First-principles data

Crystal; Space group; Functional; Static index of refraction (electronic only); Electronic part of the relative permittivity (ε_el); Real refractive index (589 nm); Long-wavelength Δn; Birefringence (λ = 589 nm); Direct absorption onset at α = 1 μm⁻¹ [eV]
ordered CsMg₀.₅Cd₀.₅P; P4̄m2; r²SCAN+rVV10 shifted to the HSE06 gap; 2.63; 6.93; 2.96; 0.113; 0.163; 1.80